## mono-F-terminated Si(100)-(2×1) (one F bonded to each dimer atom), etch step (*Si)2(*SiF)Si• + HBr(g) → (*Si)2(*SiF)SiBr + H(g) (the dangling bond taking Br from HBr), simulation cell with a 1.18 nm² cross-section parallel to the surface
r2SCAN+rVV10 results
interatomic Si-Br distance in the activated complex (bond made by the reaction): 2.31 angstrom
bromine-hydrogen distance in the transition-state geometry, for the bond that breaks: 1.98 angstrom
ν_imag of the transition state (lower bound): 322 1/cm